Computed values

| formula | space group | system | method | remark | result |
|---|---|---|---|---|---|
| gaseous Na(C10H20O5)(hfac) (C10H20O5 has SMILES C1COCCOCCOCCOCCO1) | - | from the crystal structure (P-1, Z = 2, primitive cell), disordered in reality, modelled as ordered | rev-vdW-DF2 | - | total dipole moment μ_tot 10.15 D; lowest normal-mode frequency (harmonic) 13 cm^-1; average Na–O bond length 2.450 Å |
| PtSSe stacked AbC BaC on a HfS2 layer, its S side down and Se side up (S-Pt-Se) | - | stacking listed bottom to top, anions in uppercase, layers strained to a common in-plane lattice constant | rev-vdW-DF2 | not checked against measurements; sensitive to the choice of valence shells | energy difference relative to the AbC AcB stacking configuration 7.89 meV per unit cell; d_int (distance between the layers' facing atomic planes) 2.936 Å |
| the reaction CH2CHNCCH2* → CH2CNCCH2* + H* on Co/Si-terminated CoSi2(110) | - | - | harmonic transition-state theory on rev-vdW-DF2 | this method missed its lab check on barriers; the surface itself rearranges | log10 k_f(200 °C) in s⁻¹ 6.6; log10 k_f(300 °C) in s⁻¹ 7.9; log10 k_f(400 °C) in s⁻¹ 8.8 |
| Ga2O3 in the amorphous phase | - | O atom (bonded to 3 Ga; 3.86 Å from the defect) at interstitial H (charge +1; as a hydroxyl; nearest metals Ga at 2.4 Å, Ga at 2.7 Å, Ga at 3.1 Å, Ga at 3.3 Å and Ga at 3.3 Å) | r²SCAN | not checked against measurements; a learned potential made the glass; without the cell's charged background, about 0.2 eV higher per unit of positive charge; with the core hole its sign may differ | initial-state O 1s binding energy relative to the average for oxygen in the defect-free film -0.37 eV; initial-state O 1s core-level shift (CLS) from the same atom's binding energy in the pristine structure 0.03 eV |
| rutile SnO2 | P42/mnm | Pd on Sn's site, charge +1, spin 1/2, about C2v symmetry, nucleus: Sn with 6 O at 2.06 to 2.07 Å, 3.71 Å from the atom with the most spin, mean of 2 alike | r2SCAN on HSE06 geometries | the isotropic part lacks core polarization | isotropic ¹¹⁹Sn hyperfine coupling constant A_iso 12.0 MHz; A_dip(¹¹⁹Sn) (A∥ = A_iso + 2A_dip) -0.37 MHz |
| N-decorated O vacancy near the interface of amorphous ZrO2 on amorphous SiO2 | - | depth in a-ZrO2 = 1.2 Å, relative to interface 1 | r²SCAN | one site in one model; the defect moves or rebonds away from this site; includes a wider rearrangement of the stack; not checked against measurements | E_b(N) at constant q = +1 (vs. free N atom, E_b > 0 means bound) 4.26 eV |
| vapor-phase protonolysis of Ti(CH3CH(CH3)O)4 with HI, yielding Ti(CH3CH(CH3)O)3I + CH3CH(CH3)OH | - | - | transition-state theory with Eckart tunneling on r2SCAN-D4//ωB97X-D3(BJ) | the same calculation in ωB97M-V missed its lab check on rates; overstated, as the saddle lies below the reactants; another path may be far faster | log10 k at 100 °C (high-pressure limit, k in cm³ molecule⁻¹ s⁻¹) -9.8; log10 k at 200 °C (high-pressure limit, k in cm³ molecule⁻¹ s⁻¹) -10.4; log10 k at 300 °C (high-pressure limit, k in cm³ molecule⁻¹ s⁻¹) -10.9; log10 k at 400 °C (high-pressure limit, k in cm³ molecule⁻¹ s⁻¹) -11.3 |
| AlP | F-43m | Si_P substitutional defect at a 30° Shockley partial with Al core, Burgers vector 1/6⟨112⟩, line along ⟨110⟩, glide plane (111), core structure: glide set, with its core atoms paired along the line, one defect per 15.5 Å of line | r²SCAN | - | nearest-neighbor distance of Si in bulk, q = -1 2.38 Å; Löwdin atomic charge on Si in the bulk (q = -1) -0.44 e |
| amorphous In-Zn-O with In:Zn = 2:1 | - | In atom (neighbours O at 2.09, 2.11, 2.11, 2.16 and 2.36 Å; H at 1.98 Å; nearest metal Zn at 3.31 Å; 1.95 Å from the defect) at an O vacancy holding one H (charge +1; as H on metal; the missing O was bonded to 3 In and 1 Zn; nearest metals In at 1.9 Å, In at 2.3 Å, In at 2.3 Å, Zn at 2.7 Å and In at 3.3 Å) | r2SCAN ΔSCF | not checked against measurements; a learned potential made the glass; without the cell's charged background, about 0.2 eV higher per unit of positive charge | indium 3d core-level binding energy minus its mean value in the film without defects -0.37 eV |
| amorphous Al2O3 on amorphous InGaZnO4 | - | Ga atom (bonded to 4 O at 1.82 to 1.90 Å; 3.4 Å from the defect's centre; 1.2 Å into the amorphous InGaZnO4 from the interface) at an O vacancy with added H (charge +3; 0.4 Å into the amorphous InGaZnO4 from the interface) in a stack | HSE06 ΔSCF | atoms' shifts narrowly missed their lab check; one small model of the interface; includes a wider rearrangement of the stack; an unsure alignment; atoms move off their sites; the passivant doesn't stay bonded at the defect | Ga 2p chemical shift relative to the same atom in the absence of the defect 0.78 eV |
| amorphous In-Ga-O with In:Ga = 2:1 | - | O atom (of those within 4 Å) whose 1s level changes most at an O vacancy holding one H (charge +1) | r²SCAN | such values missed their lab check; a learned potential made the glass; some sites aren't minima in HSE06; some sites include a lasting rearrangement of the glass | ¹⁷O C_Q magnitude (mean of 24 sites) 3.67 MHz; 24-site minimum of the magnitude of C_Q = eQV_zz/h for O-17 1.34 MHz; maximum absolute nuclear quadrupole coupling constant C_Q of oxygen-17 among 24 sites 6.04 MHz; 1σ variation over 24 sites in the unsigned ¹⁷O NMR quadrupolar coupling C_Q 1.39 MHz; 5-site mean of the magnitude of C_Q = eQV_zz/h for O-17 bound to 2 In and 1 Ga 5.09 MHz; 3-site mean of the magnitude of C_Q = eQV_zz/h for O-17 bound to 2 In and 2 Ga 2.74 MHz |
| gaseous TiO(OH) | - | name: hydroxooxotitanium | G0W0@ωB97X-D3(BJ)//ωB97X-D3(BJ) | not checked against measurements | ionization energy of occupied level 1, counted from the highest, degenerate levels grouped 7.6 eV; ionization energy of occupied level 2, counted from the highest, degenerate levels grouped 10.7 eV; ionization energy of occupied level 3, counted from the highest, degenerate levels grouped 10.8 eV; ionization energy of occupied level 4, counted from the highest, degenerate levels grouped 11.6 eV; ionization energy of occupied level 5, counted from the highest, degenerate levels grouped 16.1 eV; ionization energy of occupied level 6, counted from the highest, degenerate levels grouped 26.0 eV |
| hydrogen transfer to the surface (Si3H8* → SiH3SiH2SiH2* + H*) on Si-terminated C54-TiSi2(111) with an initial F adatom density of 15.4 nm⁻² | - | A = 1.36 nm² | harmonic transition-state theory on r2SCAN+rVV10//rev-vdW-DF2 | the same calculation in rev-vdW-DF2 missed its lab check on clean surfaces' barriers; the layer has a lower arrangement that the search missed; the surface itself rearranges; counts from the reactant's rearranged layer; may include a further rebuilding of the surface | log₁₀ of the reaction probability per gas-surface collision at 300 °C, without blocking by the layer -15.1 |
| GeS2 glass | - | one CO molecule, site of lowest insertion energy in one supercell, nearest atom of the unperturbed glass 3.59 Å from its center, tightest contact O–S 3.32 Å, thermal motion neglected | r2SCAN+rVV10 | a learned potential made the glass | net AIM charge on the molecule -0.02 e; guest molecule bond length 1.137 Å; largest atomic displacement u_max (glass atoms only) 0.03 Å; strain energy of the glass network 0.00 eV |
| bilayer of WSiGeN4 (N-Si-N-W-N-Ge-N from the bottom) on WSi2N4 in AbBcBbA CbBaBbC stacking | - | stacking listed bottom to top, anions in uppercase, layers strained to a common in-plane lattice constant | r2SCAN+rVV10 | not checked against measurements | energy relative to AbBcBbA BaAcAaB stacking 44.85 meV per unit cell; d_int (distance between the layers' facing atomic planes) 3.127 Å; electrostatic potential difference (vacuum above minus vacuum below) -553.6 mV; frequency of the shearing vibration between rigid layers 7.9 cm^-1; LB mode frequency (rigid-layer approximation) 25.6 cm^-1; interlayer electron transfer (bottom to top) 0.00 ×10¹² cm⁻² |
| RuAl | Pm-3m | N-O pair (interstitial N and interstitial O), CsCl type structure, 108-site supercell, 3.69 Å apart, sharing no host neighbours, N beside 2 Al and 4 Ru, O beside 2 Al and 2 Ru | RPBE on rescaled r2SCAN geometries | not checked against measurements; the interaction reaches far, so further shells and periodic images may matter | pair binding energy (positive when binding is favorable) -0.153 eV |
| Al3Sc | Pm-3m | L12 structure, uniaxial-strain loading normal to (110) (transverse strains zero) | PBEsol | past the first instability in r2SCAN | true stress at 24% elongation 14.4 GPa; true stress at 27% elongation 14.8 GPa; true stress at 30% elongation 15.2 GPa; true stress at 33% elongation 15.5 GPa; true stress at 36% elongation 15.5 GPa; true stress at 39% elongation 15.4 GPa |
| AlN(10-10) with NH2 and H coadsorbed one per site on all first-layer Al and N atoms respectively | - | band of the N-H stretch of hydrogen-bonded NH bonded to three Al (one mode per cell) at the reacting site before the step N-H* + N-Hf(NH2)3* → (N)2Hf(NH2)2* + NH3 (earlier: HfCl4 binds at N-H and loses Cl as HCl, then NH3 replaces the grafted group's Cl with NH2, releasing HCl (three times)), simulation cell of 0.9 nm² | r2SCAN+rVV10 | rough for a hydrogen-bonded group | Morse-corrected vibrational frequency 2990 cm^-1 |
| aqueous-phase Si–O bond scission in the SiO2 cluster model Si(OSiH3)3-OSiH3 by HO2⁻ without O–O cleavage in the anion | - | 3 additional explicit water molecules, 1 M etchant, associative mechanism | ωB97M-V/SMD//B3LYP-D4 | this method missed its lab check; the change with temperature is unreliable | Gibbs free energy barrier at 80 °C (largest rise from the reactants or any preceding minimum) 68.9 kJ/mol; log10 of the Eyring rate constant per bond (s⁻¹) at 80 °C and 1 M etchant 2.7 |
| gas-phase addition WO2Cl2 + SiCl(CH3)3 → WO(Si(CH3)3(O))Cl3 | - | - | ωB97X-D3(BJ) | - | Hirshfeld charge q_W in reactant 1 0.78 e; d(Si–Cl) of the reacting bond in the second reactant 2.08 Å; Mayer bond index for the Si-Cl bond that reacts in the second reactant 1.09; Hirshfeld (stockholder) charge of silicon in the second reactant 0.39 e |
| Si etch reaction in which OH⁻(aq) accompanied by N(CH3)4⁺(aq) cleaves the Si-Si bond of the model cluster Si(SiH3)2F-SiH3 | - | 3 extra explicit H2O, [preassociated etchant] = 1 M, associative mechanism | PBE0-D3(BJ)/SMD//B3LYP-D4 | this method missed its lab check; in ωB97M-V/SMD it lies below a neighboring minimum, so is no barrier from that side; a structure keeps a stray imaginary mode | Gibbs free energy difference ΔG at 25 °C of transition state 1 (Si-O formation accompanied by H transfer) with respect to the sum of the isolated reactants 17.8 kJ/mol |
| gaseous GeH(GeH3) | - | name: (germyl)hydridogermanium | binary-encounter-Bethe (BEB) theory on G0W0 levels//ωB97X-D3(BJ) | not checked against measurements | total electron-impact ionization cross section Q_ion(10 eV) 0.361 Å²; total electron-impact ionization cross section Q_ion(12 eV) 1.18 Å²; total electron-impact ionization cross section Q_ion(15 eV) 3.08 Å²; total electron-impact ionization cross section Q_ion(20 eV) 5.68 Å²; total electron-impact ionization cross section Q_ion(30 eV) 8.64 Å²; total electron-impact ionization cross section Q_ion(50 eV) 9.98 Å² |
| cubic In2O3 | - | O_i-W_In, charge +3, C1 symmetry, further mode above the host's phonon bands: the 2nd highest of 3, largest on an O with 1 W, 3 In and 3 O as neighbours | r²SCAN | - | harmonic vibrational frequency 659 cm^-1 |
| amorphous In-Zn oxide (In:Zn = 1:3) | - | In atom (neighbours O at 2.13, 2.15, 2.17, 2.19, 2.20 and 2.27 Å; nearest metal Zn at 3.03 Å), defect-free, quenched sample 6 | r²SCAN | not checked against measurements; a learned potential made the glass | initial-state In 1s binding energy relative to the average for indium in the defect-free film -0.29 eV |
| amorphous Ga-Zn-O with Ga:Zn = 1:2 | - | O atom (bonded to 2 Ga and 1 Zn; to 2 Ga and 2 Zn without the defect; 2.97 Å from the defect) at an O vacancy holding one H (charge -1; as H on metal; the missing O was bonded to 1 Ga and 3 Zn; nearest metals Ga at 1.7 Å, Zn at 1.9 Å, Zn at 2.1 Å, Zn at 2.3 Å and Ga at 3.5 Å) | r²SCAN | such values missed their lab check; a learned potential made the glass; metals trap two of the electrons, and in HSE06 such forms are almost never as stable as charge +1 | ¹⁷O NMR quadrupolar coupling parameter C_Q 3.87 MHz; asymmetry parameter η of the electric field gradient tensor 0.78 |
| zincblende GaAs | F-43m | Zr_Ga, neutral charge state, 1 unpaired electron, defect concentration 1 × 10²⁰ cm⁻³, T = 300 K, RTA | r2SCAN + T-matrix and Boltzmann transport | this method missed its lab check; leaves out scattering by the defect's spin or reorientation | vibrational frequency below which modes carry 50% of the phonon heat flux 2.8 THz; mean free path below which phonons carry 50% of the heat 62 nm |
| hexagonal La2O3 | P-3m1 | N on O's site next to Zr on La's site, charge +3, at a 4-fold site of O, C1 symmetry | HSE06 at r2SCAN's lattice | - | N-O bond distance at the defect site 1.353 Å |
| gaseous BF(OH2) | - | name: aquafluoroboron | CCSD(T)//ωB97X-D3(BJ) | not checked against measurements; the neutral has a lower form; this method's vertical and adiabatic electronic energies are in an impossible order, so at least one is poor | electron affinity (adiabatic, anion in loosely held pieces) 2.24 eV |
| Sc in place of one Si atom 2.1 Å below the Sc-terminated ScSi(010) surface | - | axes c < a < b, Sc relaxes off the site | BEEF-vdW on rescaled rev-vdW-DF2 geometries | the same calculation in rev-vdW-DF2 missed its lab check on pure metals; a host atom moved far off its site | E_f(Sc_Si) with respect to solid Sc and Si 2.88 eV |
| pristine Rh(111) slab | - | band of the Rh-C stretch of CH3 bonded to Al and Rh (one mode per cell) at the reacting site after the step AlMe3 → AlMe2* + Me*, simulation cell of 1.0 nm² | rev-vdW-DF2 | the product may have lower forms | ⟨d⟩ of the stretching bonds 2.171 Å |
| amorphous In-Zn-O with In:Zn = 5:1 | - | In atom (bonded to 5 O; 2.85 Å from the defect) at interstitial H (charge +1; as a hydroxyl; nearest metals In at 2.5 Å, In at 2.6 Å, In at 2.7 Å, In at 2.8 Å and Zn at 2.9 Å) | r²SCAN | not checked against measurements; a learned potential made the glass; without the cell's charged background, about 0.2 eV higher per unit of positive charge; with the core hole its sign may differ | initial-state In 1s binding energy relative to the average for indium in the defect-free film 0.80 eV; initial-state In 1s core-level shift (CLS) from the same atom's binding energy in the pristine structure 0.28 eV |
| gas-phase dissociation Cu(acac)(C2Me2) → Cu(C2Me2) + acac | - | C2Me2: 2-butyne, acac: acetylacetonato | ωB97M-V//ωB97X-D3(BJ) | not checked against measurements | dissociation energy at 0 K 4.53 eV |